Computed values

Compound	Space group	System	Method	Result
C54-titanium disilicide	-	at 12 GPa	PBEsol	longest distance from Si to its first shell of neighbours 2.698 Å; change in volume -6.631 %
Ni2Co2GeSi3	Pm, #6	+0.8% biaxial strain in the (001) plane	PBE	longest distance from Si to its first shell of neighbours 2.712 Å; strain normal to the (001) plane -0.749 %
MgZnSi2N4	P21	-3% uniaxial strain along [001]	PBE	longest distance from Si to its first shell of neighbours 1.772 Å; mean transverse strain 0.826 %
TiZrSi2	P21/m, #11	-3% biaxial strain in the (100) plane	PBEsol	longest distance from Si to its first shell of neighbours 2.884 Å; strain normal to the (100) plane 1.664 %